| formula | symmetry | case | measured | functional | remark | result |
|---|---|---|---|---|---|---|
| tetragonal Cs5AgO2Te | P4/mmm, tetragonal | neutral antisite Te on the Ag sublattice, cell size N_atoms = 36 | - | DFT (r2SCAN) | - | mean outward shift of the defect site's first shell of neighbours 0.111 Å; largest shift of a host atom 0.111 Å |
| (010)-oriented monoclinic HgZn2Se3 surface | Cc, monoclinic | 18.5-Å-thick slab | - | DFT (PBEsol) | - | surface energy 0.30 J/m2 |
| tetragonal SrGa2Al6 | P4/mmm, tetragonal | Ge on the Al site (site 2 of 3), sublattice concentration 1/24 | - | r²SCAN+rVV10 | doubtful | substitution energy 0.54 eV |
| Fe3Ge | Pm-3m | Zr substituting for Fe, 16.7% Zr | - | DFT (PBEsol) | - | density of states within about 0.4 eV of the Fermi level 0.762 states/eV per atom; spin polarisation near the Fermi level 16.25 %; net spin moment of the cell 4.059 μB; largest spin moment on one atom 2.600 μB |
| CaLaRh4In2 | P-6m2 | - | - | optB88-vdW | doubtful: it includes the strain energy of another functional's geometry | formation energy -0.47 eV/atom |
| orthorhombic Mg2Pd5Al | Pbam, orthorhombic | - | - | DFT (PBEsol) | - | bulk modulus 144 GPa |
| monoclinic Ca4MnHgO6 | C2/m, monoclinic | - | - | r²SCAN+rVV10 | - | largest spin moment on one atom 4.289 μB |
| KAlC2O6 | R-3 | neutral O interstitial, 40-atom cell, from the pure elements | - | hybrid DFT (HSE06) | doubtful: it includes the strain energy of another functional's geometry | formation energy 2.42 eV |
| SrLa4Te5 | I4/mmm | neutral Sr interstitial, 30-atom cell | - | DFT (r2SCAN) | - | density of states within about 0.4 eV of the Fermi level 0.623 states/eV per atom |
| monoclinic Sc3As2S | C2/m, monoclinic | - | - | DFT (r2SCAN) | - | volume 19.6 Å³/atom |
| rhombohedral BaMnS2O8 | R-3, rhombohedral | neutral O vacancy (3-fold site), 36-atom supercell, referenced to the pure elements | - | DFT (PBEsol) | - | formation energy 2.88 eV |
| (100)-oriented orthorhombic CsGaH4 surface | Pnma, orthorhombic | 4.9-Å-thick slab | - | hybrid DFT (HSE06) | - | ionization potential 7.07 eV |
| monoclinic TaW3SSe7 | Cm, monoclinic | - | - | optB86b-vdW | doubtful: a reported test of magnetic order or of stability may not show what is said of it | density of states within about 0.4 eV of the Fermi level 0.289 states/eV per atom |
| (100)-oriented tetragonal LaRhNiSi2 surface | I-4m2, tetragonal | 8.1-Å-thick slab | - | mTASK | - | calculated band gap 0.00 eV |
| cubic Rh3Sn7 | Im-3m, cubic | neutral Sn vacancy (4-fold site), cell size N_atoms = 40 | - | DFT (r2SCAN) | - | mean outward shift of the defect site's first shell of neighbours 0.142 Å; largest shift of a host atom 0.206 Å |
| Sb2SeTe2 | P-1 | sheet, 2 layers | - | r²SCAN+D3(BJ) | - | cleavage energy 0.31 J/m2 |
| triclinic YNiZn11 | P-1, triclinic | - | - | OFR2 | - | density of states within about 0.4 eV of the Fermi level 0.363 states/eV per atom |
| ScZn2Ga2 | I4/mmm | (100) surface, 7.8 Å film | - | MACE-MPA-0 (machine-learned potential) | - | surface energy 1.11 J/m2 |
| tetragonal Sc5Ir4Pd | P4/mmm, tetragonal | - | - | hybrid DFT (HSE06) | doubtful: it includes the strain energy of another functional's geometry | formation energy -1.22 eV/atom |
| (11-20)-oriented hexagonal ordered HfAs0.5P0.5 surface | P63/mmc, hexagonal | 9.2-Å-thick slab | - | hybrid DFT (HSE06) | - | calculated band gap 0.00 eV |
| monoclinic YAgW2O8 | C2/m, monoclinic | - | - | hybrid DFT (HSE06) | - | calculated widest gap near the Fermi level 4.613 eV; calculated gap between filled and empty levels 4.613 eV |
| L12 CrNi3 | - | neutral antisite Ni on the Cr sublattice, Cr-rich case, periodic cell with 32 atoms | - | DFT (r2SCAN) | doubtful | formation energy 0.63 eV |
| wurtzite-stannite Cu2CdSiS4 | - | - | band gap = 2.45 eV (orthorhombic) | optB86b-vdW | - | calculated widest gap near the Fermi level 1.061 eV; calculated gap between filled and empty levels 1.061 eV |
| tetragonal UPS | P4/nmm, tetragonal | neutral P vacancy, cell size N_atoms = 24 | - | DFT (PBEsol) | doubtful | net spin moment of the cell 16.61 μB |